At the r²SCAN+rVV10 level, the (001) surface plane of RbBaTaO₄ (P4/nmm, No. 129) shows a surface formation energy of 0.28 J m⁻².
At the r²SCAN level, Na₂NiGa₆Al₂₀O₄₁ (Cm, No. 8) shows an E_form of -2.92 eV per atom.
According to vdW-DF3-opt2, CuNb8Si2S16F6 (R3m) has a crystallographic density D_x of 3.85 g/cm^3, an energy above the convex hull of competing phases of 35 meV/atom and a D(E_F) of 0.38 per eV per atom.
According to HSE, KAg3Zn2Cl8 (P21/m) has a computed energy band gap of 3.89 eV.